Computed values

At the PBEsol level, orthorhombic Ni4IrCa2Sb3 (space group C222) shows a N(E) within ~0.4 eV of E_F of 0.832 states/eV per atom. At the r2SCAN level, a neutral Au-on-Nb antisite (Au_Nb) in tetragonal AuNbZr2 (space group P4/mmm) (32-atom supercell) shows a N(E) within ~0.4 eV of E_F of 0.990 states/eV per atom.